Computed values

Task: estimate the r²SCAN result for trigonal Sc$_{2}$NH$_{2}$ (No. 164).
Answer: density of states at the Fermi level 0.30 per eV per atom